First-principles data

According to PBE0-D3(BJ)//ωB97X-D3(BJ), the reactant complex of the gas-phase abstraction Ni(tmeda)Cl2 + Cl → Ni(CH3N(CH2)CH2CH2N(CH3)CH3)Cl2 + HCl (doublet; tmeda: tetramethylethylenediamine) (remark: not checked against measurements; spin-contaminated) has an enthalpy at 298 K with respect to the infinitely separated reactants of -90.6 kJ mol⁻¹.
According to r²SCAN-D4//ωB97X-D3(BJ), a ligand-exchange intermediate for ReF₆(g) + AlH(CH₃)₂(g) → ReHF₅(g) + Al(CH₃)₂F(g) (doublet intermediate bearing both the old and the new bond) (remark: not checked against measurements; strong spin-orbit coupling is left out) has an enthalpy at 298 K with respect to the infinitely separated reactants of -135.5 kJ mol⁻¹.
At the ωB97M-V//ωB97X-D3(BJ) level, an intermediate of the gas-phase ligand exchange Nb(CH3O)5 + SiH3N(CH3)2 → Nb(N(CH3)2)(CH3O)4 + SiH3OCH3 (singlet state, old and new bonds both present) (remark: not checked against measurements) shows an enthalpy at 298 K with respect to the infinitely separated reactants of -65.6 kJ mol⁻¹.
At the PBE0-D3(BJ)//ωB97X-D3(BJ) level, the reactant complex of the gas-phase abstraction Cu(hfac)(vtms) + CH3 → Cu(Si(CH2)(CH3)2(CHCH2))(hfac) + CH4 (doublet; hfac: hexafluoroacetylacetonate, vtms: vinyltrimethylsilane, SiC5H12) (remark: not checked against measurements) shows an enthalpy at 298 K with respect to the infinitely separated reactants of -22.5 kJ mol⁻¹.
According to r²SCAN-D4//ωB97X-D3(BJ), the product complex of the gas-phase reaction CoCp2 + Si(NH2)4 → Co(NH2)Cp + Si(NH2)3(cyclo[CHCHCHCHCH]) (doublet; second reactant: a molecular model of an amino group; surface modeled: silicon nitride) (remark: not checked against measurements) has an enthalpy at 298 K with respect to the infinitely separated reactants of 102.2 kJ mol⁻¹.
At the PBE0-D3(BJ)//ωB97X-D3(BJ) level, the product complex of the gas-phase protolysis W((CH3)3CN)2(N(CH3)2)2 + CH3OH → W((CH3)3CN)2(N(CH3)2)(CH3O) + HN(CH3)2 (spin-zero state) (remark: not checked against measurements) shows an enthalpy at 298 K with respect to the infinitely separated reactants of -66.6 kJ mol⁻¹.
According to PW6B95-D3(BJ)//ωB97X-D3(BJ), the reactant complex of the gas-phase abstraction Co(Me-amd)2 + CH3 → Co(CH3NC(CH2)NCH3)(Me-amd) + CH4 (quintet; Me-amd: N,N'-dimethylacetamidinate) (remark: not checked against measurements) has an enthalpy at 298 K with respect to the infinitely separated reactants of -8.0 kJ mol⁻¹.
At the ωB97M-V//ωB97X-D3(BJ) level, the reactant complex of the gas-phase ligand exchange Cu(acac)2 + AlI3 → Cu(acac)I + Al(acac)I2 (doublet; acac: acetylacetonate) (remark: not checked against measurements) shows an enthalpy at 298 K with respect to the infinitely separated reactants of -160.0 kJ mol⁻¹.
According to PW6B95-D3(BJ)//ωB97X-D3(BJ), an intermediate of the gas-phase protolysis Ru(Me-amd)2(CO)2 + HI → Ru(Me-amd)I(CO)2 + HMe-amd (singlet, whose only reacting bonds are the old Ru-N and the new H-N; HMe-amd: N,N'-dimethylacetamidine, Me-amd: N,N'-dimethylacetamidinate) (remark: not checked against measurements) has an enthalpy at 298 K with respect to the infinitely separated reactants of -58.2 kJ mol⁻¹.
At the PBE0-D3(BJ)//ωB97X-D3(BJ) level, the reactant complex of the gas-phase oxidative addition RhCl3 + N2H4 → Rh(NH2)2Cl3 (singlet) (remark: not checked against measurements; a ground state's spin is unsure) shows an enthalpy at 298 K with respect to the infinitely separated reactants of -186.3 kJ mol⁻¹.
According to PW6B95-D3(BJ)//ωB97X-D3(BJ), the Al(C₂H₄)(C₂H₅)₂···OH product complex formed by gas-phase abstraction from Al(C₂H₅)₃ by atomic oxygen (2S+1 = 3) (remark: not checked against measurements) has an enthalpy at 298 K with respect to the infinitely separated reactants of -296.8 kJ mol⁻¹.
At the PW6B95-D3(BJ)//ωB97X-D3(BJ) level, the association complex formed by PtH(CH₃)(CO)₂ and BH₃ in the gas phase before they exchange ligands to yield PtH₂(CO)₂ and BH₂CH₃ (spin-zero state) (remark: not checked against measurements) shows an enthalpy at 298 K with respect to the infinitely separated reactants of -79.6 kJ mol⁻¹.
According to PBE0-D3(BJ)//ωB97X-D3(BJ), the product complex of the gas-phase ligand exchange Mo((CH3)3CN)2(N(CH3)2)2 + Al(CH3)3 → Mo((CH3)3CN)2(N(CH3)2)(CH3) + Al(N(CH3)2)(CH3)2 (spin-zero state) (remark: not checked against measurements) has an enthalpy at 298 K with respect to the infinitely separated reactants of -167.3 kJ mol⁻¹.
At the PW6B95-D3(BJ)//ωB97X-D3(BJ) level, the pre-reactive complex of the gas-phase protonolysis reaction ZnCl₂ + (CH₃)₂NNH₂ -> Zn(CH₃N(CH₃)NH)Cl + HCl (spin-zero state) (remark: not checked against measurements) shows an enthalpy at 298 K with respect to the infinitely separated reactants of -101.8 kJ mol⁻¹.
According to PBE0-D3(BJ)//ωB97X-D3(BJ), an intermediate of the gas-phase protolysis SiBr(NH2)3 + NH3 → Si(NH2)4 + HBr (singlet, whose only reacting bonds are the old H-N and the new Si-N) (remark: not checked against measurements) has an enthalpy at 298 K with respect to the infinitely separated reactants of -21.0 kJ mol⁻¹.
According to r²SCAN-D4//ωB97X-D3(BJ), the post-reactive complex in the gas-phase reaction of ZrF₄ with HBr to give ZrBrF₃ and HF (spin-zero state) (remark: not checked against measurements) has an enthalpy at 298 K with respect to the infinitely separated reactants of -13.1 kJ mol⁻¹.
According to PW6B95-D3(BJ)//ωB97X-D3(BJ), the reactant complex of the gas-phase abstraction Mo(PhMe)2 + H → Mo(cyclo[C(CH2)CHCHCHCHCH])(PhMe) + H2 (spin-1/2 state) (remark: not checked against measurements) has an enthalpy at 298 K with respect to the infinitely separated reactants of -1.5 kJ mol⁻¹.
According to PW6B95-D3(BJ)//ωB97X-D3(BJ), the exit-channel complex of the gas-phase MoO₂(CH₃)Cl + Al(CH₃)₃ → MoO₂(CH₃)₂ + Al(CH₃)₂Cl ligand exchange (spin-zero state) (remark: not checked against measurements) has an enthalpy at 298 K with respect to the infinitely separated reactants of -159.0 kJ mol⁻¹.
At the ωB97M-V//ωB97X-D3(BJ) level, an intermediate of the gas-phase reaction Ru(C2H5)Cp(CO)2 + SiH3OH → Ru(OSiH3)Cp(CO)2 + C2H6 (singlet, in which the incoming O or N is bound to a CO's carbon; second reactant: a molecular model of a lone silanol, in its smallest model; surface modeled: silica) (remark: not checked against measurements) shows an enthalpy at 298 K with respect to the infinitely separated reactants of 53.7 kJ mol⁻¹.
At the ωB97M-V//ωB97X-D3(BJ) level, the reactant complex of the gas-phase ligand exchange RhCl3 + Si(CH3)3(N(CH3)2) → Rh(N(CH3)2)Cl2 + SiCl(CH3)3 (spin-zero state) (remark: not checked against measurements; a ground state's spin is unsure) shows an enthalpy at 298 K with respect to the infinitely separated reactants of -183.8 kJ mol⁻¹.
At the PW6B95-D3(BJ)//ωB97X-D3(BJ) level, the encounter complex of AlF₃ and (CH₃)₃CNH₂ in the gas-phase protolysis yielding Al((CH₃)₃CNH)F₂ and HF (spin-zero state) (remark: not checked against measurements) shows an enthalpy at 298 K with respect to the infinitely separated reactants of -187.0 kJ mol⁻¹.
At the r²SCAN-D4//ωB97X-D3(BJ) (ωB97X-V for some structures) level, the association complex formed by WOF₄ and Al(CH₃)₂Cl in the gas phase before they exchange ligands to yield WOClF₃ and Al(CH₃)₂F (spin-zero state) (remark: not checked against measurements) shows an enthalpy at 298 K with respect to the infinitely separated reactants of -80.9 kJ mol⁻¹.
At the PW6B95-D3(BJ)//ωB97X-D3(BJ) level, the product complex of the gas-phase ligand exchange Hf(C2H5)Cl3 + Zn(C2H5)2 → Hf(C2H5)2Cl2 + Zn(C2H5)Cl (singlet) (remark: not checked against measurements) shows an enthalpy at 298 K with respect to the infinitely separated reactants of -38.5 kJ mol⁻¹.
According to r²SCAN-D4//ωB97X-D3(BJ), the exit-channel complex of the gas-phase WH₃Cl₂ + AlH₃ → WH₄Cl + AlH₂Cl ligand exchange (spin-1/2 state) (remark: not checked against measurements; strong spin-orbit coupling is left out) has an enthalpy at 298 K with respect to the infinitely separated reactants of -200.4 kJ mol⁻¹.
At the PBE0-D3(BJ)//ωB97X-D3(BJ) level, a ligand-exchange intermediate for NiCl₂(g) + AlH(CH₃)₂(g) → NiHCl(g) + Al(CH₃)₂Cl(g) (multiplicity = 3, bonds present: both old and new) (remark: not checked against measurements) shows an enthalpy at 298 K with respect to the infinitely separated reactants of -168.5 kJ mol⁻¹.
At the r²SCAN-D4//ωB97X-D3(BJ) level, the product complex of the gas-phase ligand exchange SiH2I2 + Al(N(CH3)2)3 → SiH2IN(CH3)2 + Al(N(CH3)2)2I (spin-zero state) (remark: not checked against measurements) shows an enthalpy at 298 K with respect to the infinitely separated reactants of -169.3 kJ mol⁻¹.
At the r²SCAN-D4//ωB97X-D3(BJ) level, the reactant complex of the gas-phase ligand exchange Ti(N(CH3)2)4 + Al(CH3)2Cl → Ti(N(CH3)2)3Cl + Al(N(CH3)2)(CH3)2 (spin-zero state) (remark: not checked against measurements) shows an enthalpy at 298 K with respect to the infinitely separated reactants of -125.1 kJ mol⁻¹.
At the r²SCAN-D4//ωB97X-D3(BJ) level, the pre-reaction complex of the gas-phase insertion Ta(CH₃)₃Cl₂ + GeH₂ → Ta(GeH₂CH₃)(CH₃)₂Cl₂ (spin-zero state) (remark: not checked against measurements) shows an enthalpy at 298 K with respect to the infinitely separated reactants of -96.8 kJ mol⁻¹.
According to PBE0-D3(BJ)//ωB97X-D3(BJ), the association complex formed by ScBr₃ and BCl₃ in the gas phase before they exchange ligands to yield ScBr₂Cl and BBrCl₂ (spin-zero state) (remark: not checked against measurements) has an enthalpy at 298 K with respect to the infinitely separated reactants of -54.1 kJ mol⁻¹.
According to r²SCAN-D4//ωB97X-D3(BJ), the reactant complex (RC) of the protolysis MoO(CH₃O)₂Cl₂(g) + CH₃OH(g) → MoO(CH₃O)₃Cl(g) + HCl(g) (spin-zero state) (remark: not checked against measurements) has an enthalpy at 298 K with respect to the infinitely separated reactants of -44.5 kJ mol⁻¹.
According to ωB97M-V//ωB97X-D3(BJ), the pre-reaction complex of the gas-phase insertion InCl₃ + SiHCl → In(SiHCl₂)Cl₂ (spin-zero state) (remark: not checked against measurements) has an enthalpy at 298 K with respect to the infinitely separated reactants of -100.9 kJ mol⁻¹.
According to r²SCAN-D4//ωB97X-D3(BJ), a ligand-exchange intermediate for Mo(CH₂CHCH₂)₄(g) + BH₃(g) → MoH(CH₂CHCH₂)₃(g) + BH₂CH₂CHCH₂(g) (singlet state, old and new bonds both present) (remark: not checked against measurements) has an enthalpy at 298 K with respect to the infinitely separated reactants of -88.6 kJ mol⁻¹.